Simulation summary

1. substitutional Cl on the O site in amorphous In-Ga-O (In:Ga = 1:1), mean over sites: HISS (remark: a learned potential made the glass; not checked against measurements; a lower hop is often missed; one hop doesn't show how mobile it is) minimum migration barrier for a single Cl hop in the +1 charge state 2.03 eV
2. amorphous gallium zinc oxide with an atomic Ga:Zn ratio of 5:1, Ga atom (neighbours O at 1.89, 1.90, 1.97 and 1.99 Å; H at 1.70 Å; nearest metal Zn at 2.76 Å; 1.7 Å from the defect) at an O vacancy with one H 2.4 Å away (charge -1; as H on metal; the missing O was bonded to 3 Ga; the metals nearest to the vacant site are Ga at 1.5 Å, Ga at 1.7 Å, Ga at 2.1 Å, Ga at 3.1 Å and Zn at 3.4 Å): HSE06 ΔSCF on r2SCAN geometries (remark: not checked against measurements; a learned potential made the glass; metals trap two of the electrons; without the cell's charged background, about 0.2 eV higher per unit of positive charge) Ga 2p XPS binding energy shift vs. the mean over Ga atoms in the defect-free film -0.24 eV
3. Si2CN4 (Aea2), Fe in an interstitial position (Fe_{i}): r2SCAN with HSE06 band edges (remark: a lower state may be missing; the carriers may be the host's own; a charge may not be stable) lowest thermodynamically stable charge state -3 e
4. monoclinic ZrO2 (P21/c), Cl on O's site, on the O site with 3 Zr neighbours at a mean 2.09 Å, net spin 0 μB at charge +1 and 1 μB at charge 0: HSE06 hybrid DFT (remark: such values missed their lab check) E(q = +1, Req of q = 0) − E(q = +1, Req of q = +1) 0.88 eV, Huang–Rhys factor S for relaxation in charge state +1 from the geometry of charge state 0 18, effective phonon energy ħΩ in charge state +1, along the +1/0 configuration coordinate 41 meV, effective phonon energy ħΩ in charge state 0, along the +1/0 configuration coordinate 37 meV
5. Al3Hf (I4/mmm), freestanding 0.23 nm (112) film, D022 structure, 1 atomic layer, 300 K, current along [1-10]: RPBE on rescaled r2SCAN geometries (remark: not checked against measurements; the relaxation wasn't fully converged; functionals differ widely on its moments) G_ball/W (ΔEF = -0.2 eV) 1.51 G₀/nm, G_ball/W (ΔEF = -0.1 eV) 1.25 G₀/nm, G_ball/W (ΔEF = +0.1 eV) 1.33 G₀/nm, G_ball/W (ΔEF = +0.2 eV) 1.30 G₀/nm
6. Ge-I, Pt in an interstitial position (Pt_{i}), neutral, 1e20 defects/cm³: HSE06 (partly with r2SCAN force constants) + T-matrix and Boltzmann transport (remark: the same calculation in r2SCAN missed its lab check; from a small supercell, whose images affect the defect strongly; rough, as an atom is too loosely held to be harmonic) phonon thermal conductivity at 300 K with mean free paths limited to 20 nm by boundary scattering 6.31 W m⁻¹ K⁻¹, phonon thermal conductivity at 300 K with mean free paths limited to 100 nm by boundary scattering 11.0 W m⁻¹ K⁻¹, phonon thermal conductivity at 300 K with mean free paths limited to 1000 nm by boundary scattering 16.2 W m⁻¹ K⁻¹
7. La_i in amorphous La2Si2O7, Fermi level at mid-gap: r2SCAN+rVV10 on r2SCAN geometries (remark: not checked against measurements; a learned potential made the glass) most stable charge state 3 e
8. the reaction iPr-dad* → CH3CH(CH3)NCHCH* + CH3CH(CH3)N* on Al-terminated NiAl(100), iPr-dad: 1,4-diisopropyl-1,4-diazabutadiene: harmonic transition-state theory on rev-vdW-DF2 (remark: this method missed its lab check on barriers) log₁₀ of the forward rate constant kf (s⁻¹) at 200 °C 7.0, log₁₀ of the forward rate constant kf (s⁻¹) at 300 °C 8.1, log₁₀ of the forward rate constant kf (s⁻¹) at 400 °C 8.9, log10(k_rev/s⁻¹) at 300 °C, per site at unit coverages 0.2, reactive sticking coefficient at 300 °C (log10) 0.0
9. InP (F-43m), As substituting for In at the In core of a 90° Shockley partial, Burgers vector 1/6⟨112⟩, line along ⟨110⟩, glide plane (111), core structure: glide set, with the double-period reconstruction, one defect per 16.7 Å of line: HSE06 on r2SCAN geometries (remark: the same calculation in r2SCAN missed its lab check in Si; includes the potential of a charged line, which depends on the cell) segregation energy to the dislocation with EF at VBM + 0.82 eV, sign chosen so that positive means attraction 2.00 eV, segregation energy to the dislocation with EF at VBM + 1.35 eV, sign chosen so that positive means attraction 1.31 eV
10. bare Au(111), Cl atom (bonded to 3 Au of the surface) of the adsorbed product of the step TiCl4 → TiCl3* + Cl*, coverage 0.86 per nm²: r2SCAN ΔSCF on r2SCAN+rVV10 geometries (remark: not checked against measurements; the real surface's full reconstruction is left out; the product may have lower forms) ΔBE(Cl 2p3/2) vs. Cl bonded to Ti in TiCl4(g) (adsorbate-free surface work function Φ added) -3.43 eV, Cl 2p3/2 BE shift, initial-state part (adsorbate-free surface WF added, reference: Cl bonded to Ti in gas-phase TiCl4) -0.39 eV, Cl 2p3/2 BE shift due to final-state effects, referenced to Cl bound to Ti in TiCl4 vapor (WF of the adsorbate-free surface added to the BE) -3.04 eV
11. amorphous In-Ga-Zn oxide (In:Ga:Zn = 1:1:4), Ga atom (with a share of the trapped electrons; neighbours O at 1.89, 1.91 and 1.94 Å; nearest metal Zn at 2.56 Å; 1.51 Å from the defect) at an O vacancy with one H 2.1 Å away (charge -1; as H on metal; the missing O was bonded to 1 Ga and 2 Zn; the metals nearest to the vacant site are Ga at 1.5 Å, Zn at 1.6 Å, Zn at 1.9 Å, Ga at 3.3 Å and Zn at 3.4 Å): r2SCAN ΔSCF (remark: not checked against measurements; a learned potential made the glass; it may ionize in a larger cell; metals trap two of the electrons, and in HSE06 such forms are almost never as stable as charge +1; without the cell's charged background, about 0.2 eV higher per unit of positive charge) Ga 2p XPS binding energy shift vs. the mean over Ga atoms in the defect-free film -0.30 eV
12. C (Fd-3m), O on C's site next to Sn on C's site, charge -1, spin 1/2, about C1 symmetry, nucleus: C with 4 C at 1.52 to 1.55 Å, 2.28 Å from the atom with the most spin: PBEsol on HSE06 geometries A_iso(¹³C) 48.6 MHz, dipolar ¹³C hyperfine coupling constant T (A∥ = a_iso + 2T) 4.47 MHz, site spin magnetisation (Voronoi-cell integration) 0.043 electrons
13. MoSi2 (I4/mmm), interstitial O, under 1 bar of O2, if no compound forms: r2SCAN+rVV10 on rescaled r2SCAN geometries (remark: not checked against measurements) log10 of the oxygen solubility (atoms per host atom) at 100 °C -19.7, log10 of the oxygen solubility (atoms per host atom) at 400 °C -13.1, log10 of the oxygen solubility (atoms per host atom) at 800 °C -9.9
14. θ-Al2O3, O vacancy next to N at the O position (V_{O}–N_{O}), charge 0, spin 1/2, on the O site with 3 Al at a mean 1.83 Å and the O site with 4 Al at a mean 1.93 Å, about Cs symmetry, nucleus: O with 3 Al at 1.76 to 1.89 Å, 3.43 Å from the atom with the most spin, mean of 2 alike: DD-PBE0 on HSE06 geometries (remark: this charge is never the stable one) Fermi contact hyperfine coupling a_iso of ¹⁷O -11.0 MHz, A_dip(¹⁷O) (A∥ = A_iso + 2A_dip) -2.06 MHz, electric quadrupole interaction constant eQV_zz/h of O-17 3.57 MHz, site spin magnetisation (Voronoi-cell integration) 0.018 electrons
15. an O vacancy near the interface of orthorhombic Hf0.5Zr0.5O2(100) on amorphous SiO2, 0.3 Å into the orthorhombic Hf0.5Zr0.5O2 from interface 2, total charge 0, reaction: the O vacancy + H2 → 2 H on its cations: r2SCAN+rVV10 (remark: one path at one site in one model; may include a change elsewhere in the stack; not checked against measurements) Ea,fwd 0.93 eV, ETS − EFS 1.38 eV, total-energy change from initial to final state -0.45 eV
16. BN (F-43m), substitutional Zn on the B site, charge 0, spin 1/2, about C3v symmetry, nucleus: Zn with 4 N at 1.80 to 1.86 Å, part of the defect, 1.86 Å from the atom with the most spin: PBEsol on HSE06 geometries quadrupole coupling constant of ⁶⁷Zn 44.5 MHz, site spin magnetisation (Voronoi-cell integration) 0.083 electrons